DFT results

Task: estimate the sX-LDA result for a (010) slab of BeHgZnTe3 [Imm2] (4.3 Å thick).
Answer: E_vac − E_CBM 3.45 eV

Q: What does rev-vdW-DF2 give for a (11-20) slab of Li2TiN2 [P-3m1] (7.6 Å thick)?
A: The E_vac − E_CBM is 3.06 eV.

Task: estimate the TASK result for an ultrathin sheet of ReSTe [P-1] (3-layer stack).
Answer: E_vac − E_CBM 3.86 eV

Q: What does SCAN+rVV10 give for the (110) surface of Tl4InBr5 [I4/m] (22.0 Å film)?
A: The E_vac − E_CBM is 2.99 eV.

Task: estimate the r2SCAN result for a (010) slab of Rb5H3Cl2 [C2/m] (6.5 Å thick) (remark: doubtful: the cells may differ in a second way, such as a distortion that only some of them made, so their differences needn't come from the stated change).
Answer: E_vac − E_CBM 0.35 eV

Task: estimate the PBEsol result for a (010) slab of FrAgS [Cmcm] (13.7 Å thick).
Answer: E_vac − E_CBM 2.07 eV

Q: What does r2SCAN give for the (11-20) surface of FrZnBi [P-6m2] (11.7 Å film)?
A: The E_vac − E_CBM is 2.76 eV.

Task: estimate the r²SCAN+D3(BJ) result for an ultrathin sheet of gallium(III) selenide [C2/m] (2-layer stack).
Answer: E_vac − E_CBM 3.86 eV

Q: What does r2SCAN give for the (100) surface of Ga5P4As [I-4m2] (7.8 Å film)?
A: The E_vac − E_CBM is 4.06 eV.

Q: What does PBEsol give for a (110) slab of BaSrCrO4 [P21/m] (8.0 Å thick)?
A: The E_vac − E_CBM is 1.55 eV.

Q: What does HSE06 give for the (110) surface of Na2LiCoH6 [Fm-3m] (7.4 Å film)?
A: The E_vac − E_CBM is 2.22 eV.

Task: estimate the HSE06 result for the (10-10) surface of 2H-CuAlO2 [P63/mmc] (12.3 Å film).
Answer: E_vac − E_CBM 2.62 eV